Computed values

At the B3LYP-D4/C-PCM with no outer waters level, the monoanion [Ga(C6H4O2)2(H2O)]⁻ in water solution (trigonal bipyramidal, singlet, ligand bound by 4 phenolic O; ligand, in any protonation state: catecholate) shows a shortest bond length from Ga to the ligand's phenolic O of 1.910 Å, a longest bond length from Ga to the ligand's phenolic O of 1.938 Å and a Ga–OH2 bond length of 2.054 Å.